{"compound": "PdNiGe₂", "space_group": "Pmn2₁, #31", "method": "MACE-MPA-0 (machine-learned potential)", "bulk modulus B0 [GPa]": 119}
{"compound": "cubic RbCaF₃", "method": "PET-OMat-S (machine-learned potential)", "bulk modulus B0 [GPa]": 48, "observed": "bulk modulus 50.33 GPa (perovskite, 298 K, adiabatic, ultrasonic pulse)"}
{"compound": "TaMnRhAl", "space_group": "F-43m, #216", "method": "PET-OMat-S (machine-learned potential)", "bulk modulus B0 [GPa]": 210}
{"compound": "CaSrBi", "space_group": "Imm2", "method": "PET-MAD-S 1.6 (machine-learned potential)", "bulk modulus B0 [GPa]": 29}
{"compound": "ZrTaNb₂N₄", "space_group": "P-6m2, #187", "method": "PET-MAD-S 1.6 (machine-learned potential)", "bulk modulus B0 [GPa]": 241}
{"compound": "Cd₂HgSeTe₂", "space_group": "I-4m2, #119", "method": "MACE-MPA-0 (machine-learned potential)", "bulk modulus B0 [GPa]": 35}
{"compound": "Co₃PdSi₈", "space_group": "Pmmm, #47", "method": "PET-OMat-S (machine-learned potential)", "bulk modulus B0 [GPa]": 145}
{"compound": "RhCu₃Al₈", "space_group": "C2, #5", "method": "SevenNet-0 (machine-learned potential)", "bulk modulus B0 [GPa]": 94}
{"compound": "InAl₃As₃Sb", "space_group": "Ima2, #46", "method": "SevenNet-0 (machine-learned potential)", "bulk modulus B0 [GPa]": 55}
{"compound": "Ba₃Pb₂O₇", "space_group": "I4/mmm, #139", "method": "PET-OMat-S (machine-learned potential)", "bulk modulus B0 [GPa]": 90}
{"compound": "YGaAlN3", "space_group": "Cm", "method": "MACE-MPA-0 (machine-learned potential)", "bulk modulus B0 [GPa]": 149}
{"compound": "galena (PbS)", "space_group": "Fm-3m", "method": "LDA", "bulk modulus B0 [GPa]": 65, "observed": "bulk modulus 62 GPa (298 K, adiabatic)"}
{"compound": "MgGeN2", "space_group": "P-6m2", "method": "MACE-MPA-0 (machine-learned potential)", "bulk modulus B0 [GPa]": 155}
{"compound": "Si", "system": "at 3 gigapascals", "method": "GFN1-xTB (tight binding)", "bulk modulus B0 [GPa]": 104, "observed": "Si (Fd-3m) at ambient pressure: bulk modulus 99 GPa (experimental reference value)"}
{"compound": "Hg₂Cd₅S₆Te", "space_group": "R3m, #160", "method": "PET-OMat-S (machine-learned potential)", "bulk modulus B0 [GPa]": 48}
{"compound": "Hf₃N₄", "space_group": "Fd-3m, #227", "method": "MACE-MPA-0 (machine-learned potential)", "bulk modulus B0 [GPa]": 200, "observed": "Hf3N4 (phase not stated): bulk modulus 227 GPa"}